Within rev-vdW-DF2, the reaction AlH(hfac)* → AlH* + hfac* on Al/Cu-terminated θ-CuAl2(101) (hfac: hexafluoroacetylacetonate) (remark: this method missed its lab check; the saddle has no imaginary mode on a rigid slab) is found to have a forward activation barrier from the adsorbed reactant of 1.44 eV.
A Pd-on-Ga substitution in cubic gallium(III) arsenide (charge -1, spin 1, about C3v symmetry, nucleus: As with 3 Ga at 2.41 Å and 1 Pd at 2.46 Å, 2.46 Å from the atom with the most spin) was studied in HSE06 (remark: the ground state is unsure; sensitive to the k-mesh), where its ⁷⁵As nuclear quadrupole coupling constant equals -87.1 MHz, its EFG asymmetry parameter η equals 0.00, its site spin magnetisation (Voronoi-cell integration) equals 0.019 electrons, its site-projected net spin of s character (PAW sphere) equals -0.002 electrons, its site-projected net spin of p character (PAW sphere) equals 0.003 electrons and its d-projected spin magnetization within the atom's PAW sphere equals 0.004 electrons.
Within r2SCAN, N migration by the vacancy mechanism in θ-Al2O3 in C2/m (path: the lowest for long-range travel along one line, on O's site, paired with a vacancy of O, charge -1) (remark: a rival form or path lies close; not checked against measurements) is found to have an energy barrier to migration with the cell volume changed hydrostatically by -1.5% of 4.528 eV, an energy barrier to migration with the cell volume changed hydrostatically by +1.5% of 4.445 eV, an activation energy for migration under -2% biaxial strain in the (001) plane of 4.483 eV, an activation energy for migration under +2% biaxial strain in the (001) plane of 4.347 eV, a migration barrier E_m, uniaxially stressed along [100] to -1% strain of 4.428 eV and a migration barrier E_m, uniaxially stressed along [100] to +1% strain of 4.545 eV.
Within r2SCAN+rVV10, the reaction CoCp2 → Co(C5H5)* + C5H5* (dissociative adsorption) on bare Ru(0001) (1.01 nm² cell) (remark: this method missed its lab check on barriers; a lower path may exist; the saddle may be that of another motion) is found to have an activation barrier from the adsorbed state of 0.47 eV, a saddle-point energy relative to the separated reactants of -1.45 eV and a barrier for the reverse reaction of 2.73 eV.
Within transition-state theory on rev-vdW-DF2//r2SCAN+rVV10, the reaction O-H* + CrO2Cl2 → O-CrO2Cl* + HCl (first ligand exchange) on hydroxylated α-cristobalite SiO2(101) with 4.9 single silanols per nm² (1.63 nm² cell) (remark: r2SCAN+rVV10 missed its lab check on barriers) is found to have a log10(rate/s⁻¹) per free site from the gas at 1 Torr, 100 °C of -4.6, a log10(rate/s⁻¹) per free site from the gas at 1 Torr, 200 °C of -3.6, a log10(rate/s⁻¹) per free site from the gas at 1 Torr, 300 °C of -3.0, a log10(rate/s⁻¹) per free site from the gas at 1 Torr, 400 °C of -2.5, a common logarithm of the rate constant in s⁻¹ for the adsorbed reactant to cross the barrier at 100 °C of 2.9 and a common logarithm of the rate constant in s⁻¹ for the adsorbed reactant to cross the barrier at 200 °C of 4.7.
Within transition-state theory on rev-vdW-DF2//r2SCAN+rVV10, the reaction SiH3* → SiH2* + H* (further dissociation; following SiH3(NiPr2) → SiH3* + NiPr2*; the grafted Si is bonded to one O of the surface) on clean m-HfO2(-111) (1.31 nm² cell) (remark: not checked against measurements) is found to have a barrier-crossing rate constant at 100 °C expressed as log10(k/s⁻¹) of 0.9, a barrier-crossing rate constant at 200 °C expressed as log10(k/s⁻¹) of 3.2, a barrier-crossing rate constant at 300 °C expressed as log10(k/s⁻¹) of 4.7 and a barrier-crossing rate constant at 400 °C expressed as log10(k/s⁻¹) of 5.8.
Within r2SCAN on HSE06 geometries, the O-O pair (O_C–O_C) in diamond (carbon) (charge -1, spin 1/2, about Cs symmetry, nucleus: C with 3 C at 1.46 to 1.47 Å, 4.36 Å from the atom with the most spin) (remark: in a test radical the isotropic part was over 25% off the all-electron value) is found to have a ¹³C Fermi contact term a of 30.4 MHz and an anisotropic ¹³C HFC A_aniso (A∥ = A_iso + 2A_aniso) of 9.97 MHz.
Within HSE06 on r2SCAN geometries, an extra Ir atom in hydrogenated amorphous silicon carbide (SiC:H) with 42% H (mean over cells' lowest sites) (remark: not checked against measurements; the glass is a bond-switching model; charge or spin leaves the guest in some cells) is found to have a (+/0) thermodynamic transition level above the valence band edge of 1.02 eV and a (0/-) thermodynamic transition level above the valence band edge of 1.75 eV.
W on Hf's site in HfZrO4 in Pc (polar orthorhombic phase, Hf and Zr in alternate (001) planes, charge -1, spin 3/2, about C1 symmetry, nucleus: O with 2 Zr at 2.01 to 2.14 Å and 1 W at 2.06 Å, 2.06 Å from the atom with the most spin) was studied in r2SCAN on HSE06 geometries (remark: the sign means little, as η is near 1), where its e²qQ/h for ¹⁷O equals -2.23 MHz.
Within RPBE//rev-vdW-DF2, H2 adsorbed on the mixed aluminum/rhodium-terminated (110) face of RhAl already carrying 15.8 aluminum adatoms per square nanometer (1.01 nm² cell) (remark: the same calculation in rev-vdW-DF2 missed its lab check on clean surfaces; it may split as it lands; it binds differently on the clean surface) is found to have an adsorption energy penalty vs. the clean surface (positive = weaker binding) of 0.32 eV.
A Zr-on-Al substitution in Al2SbAs in P-4m2 (an ordered alloy) was studied in HSE06 (remark: spin-orbit coupling matters here, and is left out; less sure for a partly filled d or f shell; this method missed its lab check), where its (+/0) thermodynamic transition level above the valence band edge equals 0.93 eV and its (+/0) thermodynamic transition level below the conduction band edge equals 0.41 eV.
Tc on Zr's site in monoclinic ZrO2 in P21/c (net spin 1 μB at charge -2 and 2 μB at charge -3) was studied in HSE06 (remark: the spin is unsure; a lower electronic state was found; one charge is never the lowest (negative U); one vibration describes it poorly; from an extrapolated curve; such values missed their lab check), where its HR factor, q = -3, starting at the q = -2 geometry equals 80.
Within r2SCAN+rVV10, the clean W(100) surface after uptake of 7.5 F atoms/nm² (0.80 nm² cell) (remark: r2SCAN+rVV10's magnetism here may be an artefact; this method missed its lab check on level shifts) is found to have a work function of 6.10 eV and a ΔWF vs. unmodified surface of 1.67 eV.
the dissociation of adsorbed HCOOH into adsorbed CHOH and O on C6H6-precovered Mo(110) (1.7 C6H6 per nm²) (1.75 nm² cell) was studied in harmonic transition-state theory on r2SCAN+rVV10//rev-vdW-DF2 (remark: the same calculation in rev-vdW-DF2 missed its lab check on clean surfaces' barriers; the barrier may be too high, as the path starts above the reactants' lowest state), where its log₁₀ of the forward rate constant k_f (s⁻¹) at 200 °C equals 9.0, its log₁₀ of the forward rate constant k_f (s⁻¹) at 300 °C equals 9.8, its log₁₀ of the forward rate constant k_f (s⁻¹) at 400 °C equals 10.4 and its log₁₀(k_−1/s⁻¹), reverse step, per site with θ = 1 for each reacting adsorbate, T = 300 °C equals -1.4.
Within optB88-vdW//rev-vdW-DF2, Si2H6* → SiH3SiH2* + H* on Co/Si-terminated CoSi(100) with 4.3 preadsorbed PF3 per nm² (1.17 nm² cell) (remark: not checked against measurements) is found to have a surface reaction energy ΔE, each adsorbate in its own cell of 0.20 eV.
The Sb-S pair (Sb_Si–S_Si) in diamond cubic silicon in Fd-3m (net spin 0 μB at charge +1 and 1 μB at charge 0) was studied in HSE06 (remark: it has rearranged away from the named sites; depends on the cell's size), where its mass-weighted lattice relaxation ΔQ between the +1 and 0 charge states equals 0.54 amu^½ Å and its largest atom displacement on changing charge state, +1/0 equals 0.06 Å.
Within G0W0@ωB97X-D3(BJ)//ωB97X-D3(BJ), gaseous RhI(CO)2 (name: dicarbonyliodorhodium) (remark: not checked against measurements) is found to have an ionization energy of occupied level 7, counted from the highest, degenerate levels grouped of 11.8 eV, an ionization energy of occupied level 8, counted from the highest, degenerate levels grouped of 16.7 eV, an ionization energy of occupied level 9, counted from the highest, degenerate levels grouped of 16.9 eV, an ionization energy of occupied level 10, counted from the highest, degenerate levels grouped of 16.9 eV, an ionization energy of occupied level 11, counted from the highest, degenerate levels grouped of 17.2 eV and an ionization energy of occupied level 12, counted from the highest, degenerate levels grouped of 19.8 eV.
B on Si's site at the C core of the 90° Shockley partial in SiC in F-43m (Burgers vector 1/6⟨112⟩, line along ⟨110⟩, glide plane (111), core structure: glide set, with the double-period reconstruction, one defect per 12.3 Å of line) was studied in HSE06 on r2SCAN geometries (remark: not checked against measurements), where its stable q (core site, E_F − E_V = E_g/2) equals 0.00 e, its thermodynamically stable defect charge state in bulk, midgap Fermi level equals -1 e, its (+1/0) transition level above the bulk valence band maximum for the defect at the dislocation core equals 0.97 eV, its (0/-1) transition level above the bulk valence band maximum for the defect at the dislocation core equals 1.36 eV and its ε(0/-1) − E_VBM in the bulk equals 0.39 eV.
P in an interstitial position in zinc blende aluminum arsenide in F-43m (charge -1) was studied in PBEsol (partly with r2SCAN force constants) + T-matrix (remark: not checked against measurements; the defect's scattering is probably a little low; a charged defect's resonance can depend on the cell's size; from a small supercell, whose images affect the defect strongly), where its first (lowest) phonon-scattering resonance frequency, from phase shifts, whether sharp or broad equals 1.8 THz.
Ar randomly substituted for Sc in Al3Sc (scandium trialuminide) in Pm-3m (2.9 per 100 lattice sites, or 12% of the Sc sites) was studied in PBEsol, where its theoretical density equals 3.02 g/cm³ and its (V − V_perfect)/V_perfect at equal number of lattice sites (uncertainty ≥ 0.5 pp) equals 1.7 %.
an O vacancy with added F near the interface of SiO2 on Si0.75Ge0.25(001) strained to Si (5.6 Å into the amorphous SiO2 from interface 1) was studied in HISS (remark: one site in one model; shallow levels aren't counted), where its stable charge state at the VBM of Si0.75Ge0.25 equals 1 e and its equilibrium charge state with E_F at the conduction band edge of Si0.75Ge0.25 equals 0.00 e.
wurtzite ZnO with Ca on 25% of the cation sites ((0001) film at -2% biaxial strain, one quasi-random Zn36Ca12O48 cell) was studied in r2SCAN+rVV10 (remark: this method missed its lab check), where its high-frequency dielectric constant perpendicular to the c axis equals 3.91 and its ε_∞ parallel to c equals 3.99.
Within r2SCAN+rVV10, a shorted capacitor of tetragonal (P4mm) PbZr0.5Ti0.5O3 (001) between VN(001) electrodes (17 cation planes thick, ending in (Zr,Ti)O2, ordered alloy, rock-salt VN strained to fit the film, abrupt single-domain model, planes counted from the interface that the polarization points away from) (remark: not checked against measurements) is found to have an out-of-plane component of the cation–anion relative polar displacement for cation layer 7 of 0.33 Å, an out-of-plane component of the cation–anion relative polar displacement for cation layer 8 of 0.45 Å, an out-of-plane component of the cation–anion relative polar displacement for cation layer 9 of 0.33 Å, an out-of-plane component of the cation–anion relative polar displacement for cation layer 10 of 0.45 Å, an out-of-plane component of the cation–anion relative polar displacement for cation layer 11 of 0.33 Å and an out-of-plane component of the cation–anion relative polar displacement for cation layer 12 of 0.45 Å.
A Co-on-Ge substitution in rutile germania (net spin 2 μB at charge -1 and 3 μB at charge -2, in a metastable form at charge -1) was studied in HSE06 (remark: a lower electronic state was found; such values missed their lab check), where its energy released on relaxing charge state -1 from the equilibrium geometry of charge state -2 to its own equals 1.08 eV, its HR factor, q = -1, starting at the q = -2 geometry equals 15, its effective phonon energy ħΩ in charge state -1, along the -1/-2 configuration coordinate equals 68 meV, its energy released on relaxing charge state -2 from the equilibrium geometry of charge state -1 to its own equals 1.15 eV, its HR factor, q = -2, starting at the q = -1 geometry equals 16 and its effective phonon energy ħΩ in charge state -2, along the -1/-2 configuration coordinate equals 65 meV.